CaAg₂O₄ in I4₁/a, no. 88 was studied in r²SCAN, where its enthalpy of formation equals -1.11 eV atom⁻¹.
Holes in LiP in P21/c was studied in HSE06 + SOC, where its (PF/τ)_max (300 K) equals 12 ×10¹⁰ W/(m K² s), its (PF/τ)_max (600 K) equals 36 ×10¹⁰ W/(m K² s) and its (PF/τ)_max (900 K) equals 56 ×10¹⁰ W/(m K² s).
Within r²SCAN, LaV3O9 in P21/m is found to have an rms vibrational amplitude of La in the a direction at 298 K of 0.086 Å, a root mean square displacement (RMSD) of La along the crystallographic b axis at 298 K of 0.116 Å, a La c-axis RMS displacement at 298 K of 0.080 Å, an rms vibrational amplitude of V in the a direction at 298 K of 0.090 Å, a root mean square displacement (RMSD) of V along the crystallographic b axis at 298 K of 0.080 Å and a V c-axis RMS displacement at 298 K of 0.075 Å.
Electrons in Ba3MoO6 in C2/m was studied in HSE06 + SOC, where its thermoelectric power (TEP) at 600 K with doping of 1e+18 per cubic centimetre equals -636 uV/K, its thermoelectric power (TEP) at 600 K with doping of 1e+19 per cubic centimetre equals -439 uV/K, its thermoelectric power (TEP) at 600 K with doping of 1e+20 per cubic centimetre equals -255 uV/K and its thermoelectric power (TEP) at 600 K with doping of 1e+21 per cubic centimetre equals -109 uV/K.
SrH4P2O6 in P-1 was studied in r²SCAN+rVV10 (remark: without LO-TO splitting), where its top zone-centre optical mode equals 3256 cm⁻¹.
TaW in P2₁/m, no. 11 was studied in PBEsol + SOC, where its plasma energy ħω_p equals 7.3 eV, its Fermi velocity vF (rms) equals 0.66 ×10⁶ m/s, its sum of the spin-up and spin-down DOS at the Fermi energy equals 0.76 per eV per atom, its electron–phonon mass-enhancement parameter λ equals 0.37, its transport EPC parameter equals 0.36 and its phonon energy at which the cumulative transport electron-phonon coupling reaches half its total equals 18 meV.
Within r²SCAN, kesterite Cu₂ZnSnS₄ (at a temperature of 300 K) is found to have a Λ_median of heat-carrying phonons of 200 nm, a median group velocity vg of the heat carriers of 2.6 km s⁻¹ and a median τ of heat-carrying phonons of 80 ps.
Holes in Ba₈PtSi₂O₁₄ in C2/m, no. 12 was studied in r²SCAN + SOC (remark: The holes are so heavy that they may hop rather than move in bands, which the calculation assumes), where its thermoelectric power (TEP) at 900 K with doping of 1e+18 per cubic centimetre equals 745 uV/K, its thermoelectric power (TEP) at 900 K with doping of 1e+19 per cubic centimetre equals 546 uV/K, its thermoelectric power (TEP) at 900 K with doping of 1e+20 per cubic centimetre equals 347 uV/K and its thermoelectric power (TEP) at 900 K with doping of 1e+21 per cubic centimetre equals 138 uV/K.